Relaxed structures from a DFT study of CH2OH adsorbed on Ru(0001) precovered with 5.9 C2H5 per nm²

They can include metastable forms and reference structures, such as a clean host or a free molecule. Learned potentials proposed many of the starting structures, and made any amorphous part.

A slab (C13H33ORu64), relaxed in rev-vdW-DF2 with the first 32 atoms held:
111
Lattice="10.8425 0 0 -5.4212 9.3898 0 0 0 25" pbc="T T F"
Ru 0 1.565 6
Ru 2.711 1.565 6
Ru 5.421 1.565 6
Ru 8.132 1.565 6
Ru -1.355 3.912 6
Ru 1.355 3.912 6
Ru 4.066 3.912 6
Ru 6.777 3.912 6
Ru -2.711 6.26 6
Ru 0 6.26 6
Ru 2.711 6.26 6
Ru 5.421 6.26 6
Ru -4.066 8.607 6
Ru -1.355 8.607 6
Ru 1.355 8.607 6
Ru 4.066 8.607 6
Ru 1.355 0.783 8.138
Ru 4.066 0.783 8.138
Ru 6.777 0.783 8.138
Ru 9.487 0.783 8.138
Ru 0 3.13 8.138
Ru 2.711 3.13 8.138
Ru 5.421 3.13 8.138
Ru 8.132 3.13 8.138
Ru -1.355 5.477 8.138
Ru 1.355 5.477 8.138
Ru 4.066 5.477 8.138
Ru 6.777 5.477 8.138
Ru -2.711 7.825 8.138
Ru 0 7.825 8.138
Ru 2.711 7.825 8.138
Ru 5.421 7.825 8.138
Ru 4.09 3.898 10.248
Ru 0.015 6.257 10.249
Ru -0.002 1.561 10.272
Ru 2.704 1.561 10.27
Ru 5.424 1.566 10.261
Ru 8.155 1.552 10.251
Ru -1.348 3.921 10.26
Ru 1.363 3.913 10.264
Ru 6.778 3.919 10.254
Ru 5.431 6.25 10.282
Ru -2.72 6.255 10.278
Ru 2.704 6.276 10.27
Ru -4.07 8.625 10.269
Ru -1.347 8.591 10.272
Ru 1.364 8.583 10.274
Ru 4.061 8.616 10.266
Ru 4.062 0.741 12.313
Ru 6.803 0.801 12.284
Ru 2.738 3.124 12.305
Ru 5.38 3.15 12.348
Ru 8.134 3.143 12.303
Ru 0.014 3.155 12.325
Ru -1.366 5.515 12.294
Ru 4.065 5.454 12.316
Ru -2.748 7.812 12.303
Ru 5.388 7.839 12.3
Ru 1.347 0.758 12.366
Ru 9.441 0.826 12.386
Ru 1.312 5.458 12.36
Ru 6.793 5.493 12.395
Ru 2.703 7.798 12.426
Ru -0.052 7.876 12.393
C 8.389 1.636 14.105
H 8.133 2.78 14.138
C 4.235 3.644 14.098
H 4.244 0.459 14.196
H 3.155 3.233 14.194
H 7.349 1.211 14.256
H 4.077 4.763 14.251
C -0.453 8.942 14.253
C 1.415 0.197 14.445
C 0.923 4.968 14.393
O 0.16 3.701 14.476
C 6.886 5.844 14.536
H -3.359 8.689 14.514
H 5.909 0.035 14.563
C 2.574 7.722 14.594
H -0.764 3.935 14.702
H -3.97 6.932 14.704
H -5.026 9.223 14.665
H 1.665 7.162 14.835
H 2.351 8.763 14.847
H -1.836 5.496 14.921
H 5.923 5.495 14.928
H 0.335 5.732 14.918
H 1.853 4.79 14.954
H 4.698 7.622 15.184
H -1.898 7.635 15.289
H 4.989 2.048 15.39
C 4.911 3.144 15.388
H 7.947 4.154 15.447
C -2.821 5.249 15.364
C 1.858 1.166 15.539
H 2.933 1.376 15.481
C 9.096 1.441 15.46
H -0.772 1.937 15.479
H 1.332 2.127 15.487
H 5.928 3.543 15.475
H 3.794 6.134 15.48
C 3.712 7.23 15.478
C -0.96 8.168 15.473
H 9.271 0.379 15.662
H -0.208 7.429 15.788
H 8.484 1.839 16.291
H 4.347 3.447 16.29
H -1.121 8.844 16.333
H -2.808 5.651 16.395
H 1.668 0.73 16.538
H 3.544 7.529 16.531

A slab (C13H33ORu64), relaxed in rev-vdW-DF2 with the first 32 atoms held:
111
Lattice="10.8425 0 0 -5.4212 9.3898 0 0 0 25" pbc="T T F"
Ru 0 1.565 6
Ru 2.711 1.565 6
Ru 5.421 1.565 6
Ru 8.132 1.565 6
Ru -1.355 3.912 6
Ru 1.355 3.912 6
Ru 4.066 3.912 6
Ru 6.777 3.912 6
Ru -2.711 6.26 6
Ru 0 6.26 6
Ru 2.711 6.26 6
Ru 5.421 6.26 6
Ru -4.066 8.607 6
Ru -1.355 8.607 6
Ru 1.355 8.607 6
Ru 4.066 8.607 6
Ru 1.355 0.783 8.138
Ru 4.066 0.783 8.138
Ru 6.777 0.783 8.138
Ru 9.487 0.783 8.138
Ru 0 3.13 8.138
Ru 2.711 3.13 8.138
Ru 5.421 3.13 8.138
Ru 8.132 3.13 8.138
Ru -1.355 5.477 8.138
Ru 1.355 5.477 8.138
Ru 4.066 5.477 8.138
Ru 6.777 5.477 8.138
Ru -2.711 7.825 8.138
Ru 0 7.825 8.138
Ru 2.711 7.825 8.138
Ru 5.421 7.825 8.138
Ru -1.357 8.614 10.222
Ru 2.721 1.536 10.265
Ru 0.009 1.558 10.262
Ru 5.422 1.555 10.268
Ru 8.136 1.587 10.272
Ru -1.364 3.904 10.282
Ru 1.358 3.923 10.281
Ru 4.075 3.933 10.268
Ru 6.786 3.909 10.284
Ru 0.023 6.245 10.251
Ru 2.723 6.247 10.258
Ru -2.706 6.262 10.261
Ru 5.405 6.258 10.261
Ru -4.043 8.613 10.251
Ru 1.367 8.591 10.276
Ru 4.061 8.601 10.275
Ru 6.794 0.747 12.319
Ru 9.489 0.787 12.287
Ru -0.007 3.104 12.332
Ru 2.726 3.131 12.291
Ru 5.415 3.112 12.309
Ru -1.353 5.477 12.31
Ru 6.78 5.504 12.313
Ru -2.785 7.819 12.344
Ru -0.049 7.817 12.298
Ru 5.437 7.843 12.322
Ru 1.339 0.83 12.381
Ru 4.076 0.844 12.368
Ru 8.118 3.135 12.395
Ru 1.292 5.54 12.397
Ru 4.029 5.49 12.396
Ru 2.684 7.88 12.374
C 4.247 2.084 14.116
C 0.049 6.179 14.077
C -3.919 7.175 14.055
H -0.242 7.312 14.13
H 7.097 0.463 14.234
H 5.055 2.915 14.168
H -1.016 5.699 14.152
H 6.758 6.036 14.181
H 5.834 7.564 14.196
H 3.313 2.7 14.294
C 2.203 8.832 14.276
C 1.027 1.356 14.41
O 0.345 2.674 14.51
C 3.717 5.409 14.549
C 8.047 2.893 14.557
H 1.047 3.353 14.606
H 8.746 2.063 14.73
H 2.917 4.653 14.659
H 1.405 8.2 14.685
H 7.04 2.505 14.777
H 3.228 6.367 14.757
H 0.357 0.656 14.922
H 1.953 1.426 14.996
H 9.495 0.297 15.05
H 5.487 0.818 15.397
C 4.502 1.305 15.418
H 5.513 4.383 15.364
H 7.804 4.906 15.415
H -2.17 7.298 15.371
C -3.227 7.597 15.361
C 3.278 8.997 15.351
H -1.393 4.239 15.526
C 0.553 5.948 15.516
H -3.269 8.687 15.469
H 3.758 0.513 15.562
C 8.384 3.987 15.56
C 4.778 5.16 15.621
H 3.757 8.032 15.578
H 0.701 4.881 15.735
H 1.512 6.448 15.689
H 5.344 6.074 15.847
H -3.712 7.151 16.248
H 4.471 1.973 16.298
H -0.171 6.326 16.26
H 2.848 9.389 16.292
H 8.175 3.634 16.589
H 4.299 4.851 16.57

A slab (C13H33ORu64), relaxed in rev-vdW-DF2 with the first 32 atoms held:
111
Lattice="10.8425 0 0 -5.4212 9.3898 0 0 0 25" pbc="T T F"
Ru 0 1.565 6
Ru 2.711 1.565 6
Ru 5.421 1.565 6
Ru 8.132 1.565 6
Ru -1.355 3.912 6
Ru 1.355 3.912 6
Ru 4.066 3.912 6
Ru 6.777 3.912 6
Ru -2.711 6.26 6
Ru 0 6.26 6
Ru 2.711 6.26 6
Ru 5.421 6.26 6
Ru -4.066 8.607 6
Ru -1.355 8.607 6
Ru 1.355 8.607 6
Ru 4.066 8.607 6
Ru 1.355 0.783 8.138
Ru 4.066 0.783 8.138
Ru 6.777 0.783 8.138
Ru 9.487 0.783 8.138
Ru 0 3.13 8.138
Ru 2.711 3.13 8.138
Ru 5.421 3.13 8.138
Ru 8.132 3.13 8.138
Ru -1.355 5.477 8.138
Ru 1.355 5.477 8.138
Ru 4.066 5.477 8.138
Ru 6.777 5.477 8.138
Ru -2.711 7.825 8.138
Ru 0 7.825 8.138
Ru 2.711 7.825 8.138
Ru 5.421 7.825 8.138
Ru 4.089 3.898 10.248
Ru 0.015 6.257 10.249
Ru -0.002 1.56 10.272
Ru 2.704 1.561 10.27
Ru 5.424 1.566 10.261
Ru 8.155 1.552 10.251
Ru -1.348 3.921 10.26
Ru 1.363 3.913 10.264
Ru 6.778 3.919 10.254
Ru -2.719 6.254 10.278
Ru 2.704 6.276 10.27
Ru 5.431 6.25 10.281
Ru -4.07 8.625 10.269
Ru -1.347 8.591 10.272
Ru 1.364 8.583 10.275
Ru 4.061 8.616 10.266
Ru 4.062 0.741 12.313
Ru 6.804 0.801 12.284
Ru 2.738 3.124 12.305
Ru 8.135 3.143 12.303
Ru 0.014 3.155 12.326
Ru 5.38 3.151 12.348
Ru -1.366 5.516 12.294
Ru 4.065 5.454 12.315
Ru -2.747 7.811 12.303
Ru 5.388 7.839 12.3
Ru 1.347 0.759 12.367
Ru 9.441 0.826 12.387
Ru 1.313 5.458 12.36
Ru 6.793 5.493 12.395
Ru 2.703 7.799 12.426
Ru -0.052 7.877 12.393
C 8.387 1.638 14.106
H 8.129 2.781 14.138
C 4.235 3.646 14.098
H 4.243 0.461 14.195
H 3.156 3.232 14.193
H 7.347 1.212 14.258
H 4.074 4.764 14.25
C -0.455 8.943 14.252
C 0.923 4.969 14.393
C 1.414 0.213 14.452
O 0.159 3.703 14.476
C 6.885 5.848 14.534
H -3.368 8.701 14.523
H 5.907 0.035 14.564
C 2.573 7.723 14.593
H -0.766 3.938 14.698
H -3.959 6.936 14.7
H -5.03 9.25 14.673
H 1.667 7.16 14.836
H 2.346 8.764 14.847
H -1.841 5.483 14.928
H 5.918 5.509 14.926
H 0.334 5.734 14.917
H 1.851 4.79 14.956
H 4.698 7.632 15.178
H -1.901 7.631 15.28
H 5.003 2.054 15.389
C 4.91 3.149 15.389
H 7.931 4.15 15.449
C -2.829 5.244 15.366
C 1.865 1.181 15.543
H 2.942 1.386 15.482
C 9.094 1.445 15.46
H -0.771 1.936 15.477
H 1.344 2.145 15.492
H 5.921 3.561 15.483
H 3.802 6.14 15.476
C 3.714 7.236 15.475
C -0.966 8.166 15.469
H 9.264 0.383 15.666
H -0.212 7.431 15.788
H 8.485 1.848 16.291
H 4.338 3.442 16.289
H -1.132 8.842 16.329
H -2.818 5.646 16.398
H 1.677 0.748 16.544
H 3.548 7.535 16.529

A slab (C13H33ORu64), relaxed in rev-vdW-DF2 with the first 32 atoms held:
111
Lattice="10.8425 0 0 -5.4212 9.3898 0 0 0 25" pbc="T T F"
Ru 0 1.565 6
Ru 2.711 1.565 6
Ru 5.421 1.565 6
Ru 8.132 1.565 6
Ru -1.355 3.912 6
Ru 1.355 3.912 6
Ru 4.066 3.912 6
Ru 6.777 3.912 6
Ru -2.711 6.26 6
Ru 0 6.26 6
Ru 2.711 6.26 6
Ru 5.421 6.26 6
Ru -4.066 8.607 6
Ru -1.355 8.607 6
Ru 1.355 8.607 6
Ru 4.066 8.607 6
Ru 1.355 0.783 8.138
Ru 4.066 0.783 8.138
Ru 6.777 0.783 8.138
Ru 9.487 0.783 8.138
Ru 0 3.13 8.138
Ru 2.711 3.13 8.138
Ru 5.421 3.13 8.138
Ru 8.132 3.13 8.138
Ru -1.355 5.477 8.138
Ru 1.355 5.477 8.138
Ru 4.066 5.477 8.138
Ru 6.777 5.477 8.138
Ru -2.711 7.825 8.138
Ru 0 7.825 8.138
Ru 2.711 7.825 8.138
Ru 5.421 7.825 8.138
Ru 8.131 1.57 10.237
Ru 4.07 3.937 10.244
Ru -1.361 8.612 10.248
Ru 2.718 1.545 10.261
Ru 0.006 1.563 10.271
Ru 5.422 1.565 10.26
Ru -1.349 3.905 10.263
Ru 1.354 3.934 10.291
Ru 6.791 3.901 10.255
Ru 2.718 6.248 10.269
Ru -2.705 6.282 10.258
Ru 0.027 6.262 10.287
Ru 5.414 6.256 10.28
Ru -4.045 8.611 10.271
Ru 1.36 8.601 10.274
Ru 4.068 8.604 10.268
Ru 6.781 0.769 12.324
Ru 9.469 0.803 12.287
Ru -0.006 3.109 12.331
Ru 5.42 3.139 12.303
Ru 2.744 3.157 12.299
Ru 8.139 3.208 12.339
Ru -1.352 5.479 12.297
Ru 6.797 5.461 12.301
Ru 5.419 7.816 12.329
Ru -0.033 7.852 12.309
Ru 1.331 0.829 12.364
Ru 4.086 0.875 12.379
Ru 1.363 5.477 12.434
Ru 4.107 5.571 12.401
Ru -2.686 7.877 12.391
Ru 2.66 7.908 12.359
C 4.21 2.252 14.068
H 5.072 3.06 14.113
C 8.102 4.483 14.065
H 6.743 0.483 14.205
H 3.292 2.939 14.185
H -1.849 5.192 14.198
H 7.22 5.223 14.153
H 5.095 7.585 14.248
C 2.139 9.048 14.223
C 4.558 6.561 14.297
C 0.955 1.356 14.395
O 0.099 2.563 14.454
H 9.215 1.046 14.616
C 1.134 5.435 14.615
H 3.547 6.873 14.601
C -2.673 7.993 14.551
H 0.091 5.142 14.82
H 1.583 8.266 14.766
H -2.97 9.024 14.768
H 0.419 0.565 14.938
H 1.876 1.589 14.942
H 0.605 3.29 14.873
H 1.159 6.507 14.855
H -3.504 7.364 14.9
H -0.515 8.14 14.87
C 8.654 0.234 15.118
C -1.405 7.666 15.325
H 7.159 3.054 15.42
C 8.037 3.717 15.396
H 5.157 4.746 15.424
H 3.108 4.913 15.407
H -1.201 6.591 15.383
H 3.947 8.855 15.44
H 5.356 1.113 15.535
C 4.393 1.638 15.467
H 8.934 3.099 15.523
C 5.229 5.841 15.485
C 2.054 4.735 15.622
H 6.294 6.084 15.577
H 3.609 0.909 15.703
H 1.962 3.634 15.683
H 8.229 0.696 16.029
H 4.376 2.417 16.252
H 7.968 4.408 16.256
H 4.758 6.152 16.435
H -1.458 8.037 16.368
H 1.852 5.1 16.647

A slab (C13H33ORu64), relaxed in rev-vdW-DF2 with the first 32 atoms held:
111
Lattice="10.8425 0 0 -5.4212 9.3898 0 0 0 25" pbc="T T F"
Ru 0 1.565 6
Ru 2.711 1.565 6
Ru 5.421 1.565 6
Ru 8.132 1.565 6
Ru -1.355 3.912 6
Ru 1.355 3.912 6
Ru 4.066 3.912 6
Ru 6.777 3.912 6
Ru -2.711 6.26 6
Ru 0 6.26 6
Ru 2.711 6.26 6
Ru 5.421 6.26 6
Ru -4.066 8.607 6
Ru -1.355 8.607 6
Ru 1.355 8.607 6
Ru 4.066 8.607 6
Ru 1.355 0.783 8.138
Ru 4.066 0.783 8.138
Ru 6.777 0.783 8.138
Ru 9.487 0.783 8.138
Ru 0 3.13 8.138
Ru 2.711 3.13 8.138
Ru 5.421 3.13 8.138
Ru 8.132 3.13 8.138
Ru -1.355 5.477 8.138
Ru 1.355 5.477 8.138
Ru 4.066 5.477 8.138
Ru 6.777 5.477 8.138
Ru -2.711 7.825 8.138
Ru 0 7.825 8.138
Ru 2.711 7.825 8.138
Ru 5.421 7.825 8.138
Ru -1.357 3.913 10.231
Ru 0.014 1.563 10.259
Ru 2.72 1.56 10.252
Ru 5.404 1.551 10.259
Ru 8.145 1.565 10.264
Ru 1.358 3.91 10.295
Ru 4.057 3.901 10.272
Ru 6.804 3.918 10.264
Ru -2.708 6.226 10.26
Ru -0.006 6.252 10.262
Ru 2.716 6.282 10.275
Ru 5.427 6.252 10.282
Ru -4.063 8.614 10.268
Ru -1.356 8.629 10.267
Ru 1.368 8.603 10.279
Ru 4.066 8.602 10.262
Ru 6.787 0.8 12.312
Ru 9.503 0.777 12.327
Ru -0.041 3.146 12.332
Ru 5.439 3.123 12.293
Ru 1.354 5.499 12.314
Ru 4.05 5.453 12.318
Ru -2.734 7.805 12.283
Ru -0.031 7.826 12.293
Ru 5.405 7.807 12.316
Ru 1.291 0.821 12.357
Ru 4.002 0.788 12.413
Ru 8.083 3.092 12.362
Ru 2.727 3.178 12.379
Ru -1.348 5.539 12.357
Ru 6.746 5.504 12.392
Ru 2.684 7.798 12.388
C 0.126 1.087 14.145
H 6.768 1.208 14.15
C 7.064 2.34 14.1
C -1.279 6.754 14.125
H 3.742 5.1 14.244
H -2.283 7.251 14.238
H -0.593 7.662 14.19
H 9.894 0.688 14.269
H 6.052 2.836 14.252
C 3.332 4.029 14.303
H 1.548 6.354 14.398
C 2.045 7.363 14.398
O -0.016 2.517 14.476
C 6.516 5.694 14.532
H 5.36 7.582 14.51
C 3.58 0.676 14.572
H 4.219 3.441 14.592
H 1.223 8.073 14.578
H -2.447 9.156 14.69
H 2.886 1.504 14.763
H 0.857 2.835 14.788
H 5.761 4.963 14.858
H 7.475 5.351 14.94
H 0.645 0.567 14.97
C 6.173 7.068 15.09
H -3.816 7.758 15.109
C 7.789 2.511 15.444
H 1.449 4.544 15.358
H -1.291 4.929 15.374
C -1.025 5.992 15.442
H 8.744 1.974 15.454
C 2.417 4.053 15.535
H 0.044 9.359 15.499
H 8.001 3.568 15.641
H 3.724 6.648 15.621
C 2.959 7.432 15.616
C 4.649 0.691 15.663
H 0.039 6.048 15.711
H 3.477 8.402 15.674
H 5.107 1.684 15.774
H 2.244 3.023 15.9
H 5.78 7.019 16.124
H 7.174 2.131 16.279
H -1.591 6.442 16.277
H 2.889 4.579 16.384
H 2.367 7.322 16.545
H 4.197 0.442 16.642
